compound	system	functional	remark	result
cleavage of the Si–O bond by HF in water for the SiF3-OSi(OH)3 cluster model of SiO2	explicit solvation by 2 further H2O, 1 mol dm⁻³ etchant, by an associative mechanism	LC-ωPBE-D3(BJ)/SMD//B3LYP-D4	this method missed its lab check	Gibbs energy of the reactant complex relative to the separated reactants (25 °C) 21.8 kJ/mol; Gibbs energy of the first transition state relative to the separated reactants (Si-F forms and H transfer, 25 °C) 36.0 kJ/mol; Gibbs energy of the first intermediate relative to the separated reactants (adduct, 25 °C) 4.3 kJ/mol; Gibbs energy of the second transition state relative to the separated reactants (Si-O forms and H transfer, 25 °C) 43.9 kJ/mol; Gibbs energy of the second intermediate relative to the separated reactants (adduct, 25 °C) 11.7 kJ/mol; Gibbs energy of the third transition state relative to the separated reactants (Si-O breaks and H transfer, 25 °C) 29.1 kJ/mol
the aqueous cleavage of the Si-O bond of Si(OH)3-OC(O)CH3 (a cluster model of deposited SiO2) by OH⁻	3 further explicit waters, etchant at 1 mol/L, associative path	ωB97M-V/C-PCM//B3LYP-D4	this method missed its lab check	Gibbs energy of the reactant complex relative to the separated reactants (25 °C) -27.2 kJ/mol; Gibbs energy of the first transition state relative to the separated reactants (Si-O forms and 2 H transfers, 25 °C) 24.1 kJ/mol; Gibbs energy of the intermediate relative to the separated reactants (adduct, 25 °C) -34.7 kJ/mol; Gibbs energy of the second transition state relative to the separated reactants (Si-O breaks, 25 °C) -29.1 kJ/mol; Gibbs energy of the product complex relative to the separated reactants (25 °C) -73.4 kJ/mol
Sn–O bond cleavage by F⁻ in the tin silicate cluster model Sn(OH)3-OSi(OH)3 in aqueous solution	explicit solvation by 3 further H2O, 1 mol dm⁻³ etchant, mechanism in which the metal first coordinates the new ligand	LC-ωPBE-D3(BJ)/SMD//B3LYP-D4	this method missed its lab check; includes the metal's uptake of water; the metal may hold too few waters; forms with a further bridge, which can be much lower, were left out	Gibbs energy of the reactant complex relative to the separated reactants (25 °C) -48.2 kJ/mol; Gibbs energy of the second transition state relative to the separated reactants (2 H transfers, 25 °C) -30.5 kJ/mol
Sn–N bond cleavage in SnF3-NHSn(OH)3 (a cluster model of an oxidized tin nitride surface) by HCl in aqueous solution	pathway with the new ligand coordinating to the metal first, 3 additional explicit waters, preformed etchant complex at 1 mol/L	PBE0-D3(BJ)/SMD//B3LYP-D4	this method missed its lab check; includes the metal's uptake of water; the metal may hold too few waters; forms with a further bridge, which can be much lower, were left out	Gibbs energy of the reactant complex relative to the separated reactants (25 °C) -147.3 kJ/mol; Gibbs energy of the first transition state relative to the separated reactants (Sn-Cl forms, 25 °C) -109.2 kJ/mol; Gibbs energy of the intermediate relative to the separated reactants (with the bond whole and a new group other than water on the metal, 25 °C) -193.7 kJ/mol; Gibbs energy of the product complex relative to the separated reactants (25 °C) -199.2 kJ/mol
Si-Cl hydrolysis of Si(SiH3)3-Cl by H2O (halogen-etched Si cluster model, aqueous)	1 extra explicit H2O, pure water with no added etchant, direct, adduct-free	r2SCAN-D4/SMD//B3LYP-D4	this method missed its lab check	Gibbs energy of the reactant complex relative to the separated reactants (25 °C) 22.9 kJ/mol; Gibbs energy of the product complex relative to the separated reactants (25 °C) 26.0 kJ/mol
OH⁻-mediated In–P bond scission in the InP model cluster In(OH)2(H2O)-PH2 in water	2 additional explicit water molecules, 1 M etchant, hydrolysis	PBE0-D3(BJ)/SMD//B3LYP-D4	this method missed its lab check; includes the metal's uptake of water; the metal may hold too few waters	Gibbs energy of the reactant complex relative to the separated reactants (25 °C) -46.9 kJ/mol; Gibbs energy of the first transition state relative to the separated reactants (In-P breaks, 25 °C) 66.5 kJ/mol; Gibbs energy of the intermediate relative to the separated reactants (with the bond broken and no new group other than water on the metal, 25 °C) 53.9 kJ/mol; Gibbs energy of the second transition state relative to the separated reactants (H transfer, 25 °C) 57.7 kJ/mol; Gibbs energy of the product complex relative to the separated reactants (25 °C) -0.7 kJ/mol
the aqueous cleavage of the Nb-N bond of NbO(OH)2-NHNbO(OH)2 (a cluster model of the oxidised surface of a nitride of Nb) by HF with H3O⁺	3 further explicit waters, etchant at 1 mol/L, its parts already together, a path on which the metal first binds the new group	ωB97M-V/SMD//B3LYP-D4	this method missed its lab check; includes the metal's uptake of water; the metal may hold too few waters; forms with a further bridge, which can be much lower, were left out	Gibbs energy of the reactant complex relative to the separated reactants (25 °C) -90.7 kJ/mol; Gibbs energy of the first transition state relative to the separated reactants (Nb-F forms and H transfer, 25 °C) -79.3 kJ/mol; Gibbs energy of the second transition state relative to the separated reactants (Nb-N breaks, 25 °C) -106.5 kJ/mol
Si-H bond oxidation by H2SO5 in water (SiGe cluster model SiH(GeH3)2-H)	3 additional explicit water molecules, 1 M preassociated etchant, single-step oxidation	LC-ωPBE-D3(BJ)/SMD//B3LYP-D4	this method missed its lab check	Gibbs energy of the reactant complex relative to the separated reactants (25 °C) 30.0 kJ/mol; Gibbs energy of the transition state relative to the separated reactants (Si-O forms, H-O forms, Si-H breaks, O-O breaks and H transfer, 25 °C) 152.2 kJ/mol; Gibbs energy of the product complex relative to the separated reactants (25 °C) -404.8 kJ/mol
cleavage of the Zn–Te bond by H3PO4 in water for the Zn(OH)(H2O)2-TeH cluster model of ZnTe	explicit solvation by 3 further H2O, 1 mol dm⁻³ etchant, mechanism in which the metal first coordinates the new ligand	r2SCAN-D4/SMD//B3LYP-D4	this method missed its lab check; includes the metal's uptake of water; the metal may hold too few waters	Gibbs energy of the reactant complex relative to the separated reactants (25 °C) -47.7 kJ/mol; Gibbs energy of the first transition state relative to the separated reactants (Zn-O forms, 25 °C) -22.9 kJ/mol; Gibbs energy of the intermediate relative to the separated reactants (with the bond whole and a new group other than water on the metal, 25 °C) -61.4 kJ/mol; Gibbs energy of the second transition state relative to the separated reactants (Zn-Te breaks, 25 °C) -15.4 kJ/mol; Gibbs energy of the product complex relative to the separated reactants (25 °C) -29.9 kJ/mol
aqueous-phase reaction of HF plus H3O⁺ with the tin silicate model cluster SnF3–OSi(OH)3 that breaks the Sn–O bond	pathway with the new ligand coordinating to the metal first, 3 additional explicit waters, preformed etchant complex at 1 mol/L	PBE0-D3(BJ)/SMD//B3LYP-D4	this method missed its lab check; includes the metal's uptake of water; the metal may hold too few waters; forms with a further bridge, which can be much lower, were left out	Gibbs energy of the reactant complex relative to the separated reactants (25 °C) -72.7 kJ/mol; Gibbs energy of the first transition state relative to the separated reactants (Sn-F forms and H transfer, 25 °C) -27.9 kJ/mol; Gibbs energy of the first intermediate relative to the separated reactants (with the bond whole and a new group other than water on the metal, 25 °C) -89.7 kJ/mol; Gibbs energy of the second intermediate relative to the separated reactants (with the bond whole and a new group other than water on the metal, 25 °C) -84.6 kJ/mol; Gibbs energy of the third transition state relative to the separated reactants (Sn-O breaks, 25 °C) -49.1 kJ/mol; Gibbs energy of the product complex relative to the separated reactants (25 °C) -96.2 kJ/mol
aqueous cleavage of the Ga-O bond of Ga(OH)2(H2O)-OSn(OH)3 (a cluster model of an oxide of In, Ga, Zn or Sn, such as IGZO or ITO) by water	hydrolytic cleavage in neat water with 3 additional explicit waters	PBE0-D3(BJ)/SMD//B3LYP-D4	this method missed its lab check; includes the metal's uptake of water; the metal may hold too few waters; forms with a further bridge, which can be much lower, were left out	Gibbs energy of the reactant complex relative to the separated reactants (25 °C) -58.9 kJ/mol; Gibbs energy of the transition state relative to the separated reactants (Ga-O breaks, 25 °C) -29.1 kJ/mol; Gibbs energy of the product complex relative to the separated reactants (25 °C) -50.3 kJ/mol
aqueous reaction of H3PO4 with B(OH)2-OSi(OH)3 (a model cluster for borosilicate glass) that breaks the B–O bond	1 M etchant, no further explicit water, associative path	r2SCAN-D4/SMD//B3LYP-D4	this method missed its lab check	Gibbs energy of the reactant complex relative to the separated reactants (25 °C) -1.4 kJ/mol; Gibbs energy of the first transition state relative to the separated reactants (B-O forms and H transfer, 25 °C) 45.1 kJ/mol; Gibbs energy of the intermediate relative to the separated reactants (adduct, 25 °C) 45.6 kJ/mol; Gibbs energy of the second transition state relative to the separated reactants (B-O breaks, 25 °C) 48.6 kJ/mol; Gibbs energy of the product complex relative to the separated reactants (25 °C) 14.9 kJ/mol
oxidation of the Ge-H bond of GeH2(SiH3)-H (SiGe cluster model) by peracetic acid(aq) with HF(aq)	3 additional explicit water molecules, 1 M preassociated etchant, single-step oxidation	LC-ωPBE-D3(BJ)/SMD//B3LYP-D4	this method missed its lab check	Gibbs energy of the reactant complex relative to the separated reactants (25 °C) 24.1 kJ/mol; Gibbs energy of the transition state relative to the separated reactants (Ge-O forms, H-O forms, Ge-H breaks and O-O breaks, 25 °C) 148.2 kJ/mol; Gibbs energy of the product complex relative to the separated reactants (25 °C) -346.4 kJ/mol
the aqueous cleavage of the Ge-Si bond of GeH2F-SiH3 (a cluster model of SiGe) by F⁻	3 further explicit waters, etchant at 1 mol/L, direct path with no adduct	LC-ωPBE-D3(BJ)/SMD//B3LYP-D4	this method missed its lab check	Gibbs energy of the reactant complex relative to the separated reactants (25 °C) 40.9 kJ/mol; Gibbs energy of the first transition state relative to the separated reactants (Ge-F forms, Ge-O forms and Ge-Si breaks, 25 °C) 164.5 kJ/mol; Gibbs energy of the intermediate relative to the separated reactants (with the bond broken and a new group on the center, 25 °C) 155.7 kJ/mol; Gibbs energy of the second transition state relative to the separated reactants (H transfer, 25 °C) 151.9 kJ/mol; Gibbs energy of the product complex relative to the separated reactants (25 °C) 1.3 kJ/mol
the aqueous oxidation of the Si-Si bond of Si(SiH3)(OH)2-SiH3 (a cluster model of silicon) by Cl2	3 further explicit waters, etchant at 1 mol/L, one-step oxidation	LC-ωPBE-D3(BJ)/SMD//B3LYP-D4	this method missed its lab check	Gibbs energy of the reactant complex relative to the separated reactants (25 °C) 13.0 kJ/mol; Gibbs energy of the transition state relative to the separated reactants (2 Si-Cl bonds form, Si-Si breaks and Cl-Cl breaks, 25 °C) 79.5 kJ/mol; Gibbs energy of the product complex relative to the separated reactants (25 °C) -410.6 kJ/mol
the aqueous oxidation of the Si-C bond of Si(OH)2F-CH2SiH3 (a cluster model of SiC or SiCO) by H2O2 with F⁻	3 further explicit waters, etchant at 1 mol/L, its parts already together, multistep oxidation	PBE0-D3(BJ)/SMD//B3LYP-D4	this method missed its lab check	Gibbs energy of the reactant complex relative to the separated reactants (25 °C) 0.5 kJ/mol; Gibbs energy of the first transition state relative to the separated reactants (Si-O forms and H transfer, 25 °C) 48.8 kJ/mol; Gibbs energy of the intermediate relative to the separated reactants (adduct, 25 °C) 41.7 kJ/mol; Gibbs energy of the second transition state relative to the separated reactants (C-O forms, Si-C breaks, O-O breaks and H transfer, 25 °C) 125.7 kJ/mol; Gibbs energy of the product complex relative to the separated reactants (25 °C) -298.9 kJ/mol